Simulation summary

* K2RuONCl5 [Pnma]: r²SCAN shifted to the HSE06 gap onset of direct absorption at 1 per μm 3.51 eV, calculated onset above band gap 0.15 eV, onset of direct absorption at 10 per μm 4.33 eV, direct absorption at 589 nm 0.00 per μm, efficiency of an ideal solar cell 0.5 μm thick by direct absorption 0.8 %
* MnAg3Na3Cl8 [R-3m, No. 166]: r²SCAN+U shifted to the HSE06 gap onset of direct absorption at 1 per μm 5.11 eV, calculated onset above band gap 0.83 eV, onset of direct absorption at 10 per μm 6.09 eV, direct absorption at 589 nm 0.00 per μm, efficiency of an ideal solar cell 0.5 μm thick by direct absorption 0.0 %
* PbNaFrF6 [P312, No. 149]: r²SCAN shifted to the HSE06 gap+SOC onset of direct absorption at 1 per μm 5.43 eV, calculated onset above band gap 0.14 eV, onset of direct absorption at 10 per μm 5.86 eV, direct absorption at 589 nm 0.00 per μm, efficiency of an ideal solar cell 0.5 μm thick by direct absorption 0.0 %
* C12H12N2O4S2 [C2/c]: r²SCAN+rVV10 shifted to the HSE06 gap onset of direct absorption at 1 per μm 3.49 eV, calculated onset above band gap 0.12 eV, onset of direct absorption at 10 per μm 4.09 eV, direct absorption at 589 nm 0.00 per μm, efficiency of an ideal solar cell 0.5 μm thick by direct absorption 1.5 %
* MgCaAsCl [R-3m, No. 166]: r²SCAN+rVV10 shifted to the HSE06 gap onset of direct absorption at 1 per μm 3.39 eV, calculated onset above band gap 0.76 eV, onset of direct absorption at 10 per μm 3.85 eV, direct absorption at 589 nm 0.00 per μm, efficiency of an ideal solar cell 0.5 μm thick by direct absorption 1.3 %
* C6H17Ag2N3O5S2 [P2_1, No. 4]: r²SCAN+rVV10 shifted to the HSE06 gap onset of direct absorption at 1 per μm 3.37 eV, calculated onset above band gap 0.00 eV, onset of direct absorption at 10 per μm 3.53 eV, direct absorption at 589 nm 0.00 per μm, efficiency of an ideal solar cell 0.5 μm thick by direct absorption 1.7 %
* NbTaMgBa3O9 [P3m1, No. 156]: r²SCAN shifted to the HSE06 gap onset of direct absorption at 1 per μm 4.88 eV, calculated onset above band gap 0.36 eV, onset of direct absorption at 10 per μm 5.16 eV, direct absorption at 589 nm 0.00 per μm, efficiency of an ideal solar cell 0.5 μm thick by direct absorption 0.0 %
* lead tetraborate (PbB4O7) [Pmn2_1, No. 31]: r²SCAN shifted to the HSE06 gap+SOC onset of direct absorption at 1 per μm 5.61 eV, calculated onset above band gap 0.57 eV, onset of direct absorption at 10 per μm 5.68 eV, direct absorption at 589 nm 0.00 per μm, efficiency of an ideal solar cell 0.5 μm thick by direct absorption 0.0 %